Computed values

At the DFT-r2SCAN level, trigonal AgAl4Zn7 (#164) shows a density of 6.12 g/cm³, an energy relative to competing phases of 31 meV atom⁻¹, a cohesive energy of 2.28 eV per atom and a density of states at the Fermi energy of 0.27 per eV per atom.
At the DFT-r2SCAN level, tetragonal Nb6OTa2 (#139) shows a total magnetic moment per atom of 0.0 μB per atom.